Calculated properties

When an isolated pair of neutral Si and Pd atoms (lowest electronic state found, relative to the separate atoms) is calculated with scalar-relativistic r²SCAN (remark: not checked against measurements), the interaction energy (1.8 Å apart) is -2.271 eV and the interaction energy (2 Å apart) is -3.418 eV.
We ran scalar-relativistic Hartree-Fock on an isolated neutral Ba–Au atom pair (lowest-energy electronic solution found, vs. two non-interacting atoms) (remark: not checked against measurements) and found that its interaction energy (1.5 Å apart) is 41.90 eV, its interaction energy (1.6 Å apart) is 27.97 eV, its interaction energy (1.8 Å apart) is 12.47 eV, its interaction energy (2 Å apart) is 5.380 eV, its interaction energy (2.2 Å apart) is 1.946 eV and its interaction energy (2.4 Å apart) is 0.169 eV.